Task: estimate the optB88-vdW//r2SCAN+rVV10 result for the reaction [C8H17O3P]* + HfCl4 → Cl* + [C8H17O3P]HfCl3* at a full inhibitor layer of octylphosphonic acid (bound by OctPO3H2 + OH* → PC8H17O3* + H* + H2O; 5.0 per nm²) on amorphous HfO2 with 6.7 OH per nm² (1.19 nm² cell) (remark: not checked against measurements; one patch of a glass that a learned potential made; the reference layer relaxed to a lower form).
Answer: reaction energy to the adsorbed products, relative to the separated reactants 0.70 eV

Q: What does transition-state theory on optB88-vdW//r2SCAN+rVV10 give for the reaction [C4H9S]* + MoO2Br2 → Br* + [C4H9S]MoO2Br at a full inhibitor layer of butanethiol (bound by BuSH → C4H9S* + ½ H2; 5.6 per nm²) on clean TiN(100) (1.78 nm² cell, gas at 10 Pa) (remark: not checked against measurements; from a constrained structure, not a true saddle; the reference layer relaxed to a lower form; the top may be a constrained point on the way into the layer; with estimated vibrations)?
A: The log10 of the first-order rate constant for reaction of the adsorbed species, in s⁻¹, at 400 °C is -2.9.